Simulation summary

## (01-18)-oriented rhombohedral FeLaO3 surface
r²SCAN results
γ_surf: 1.26 J/m2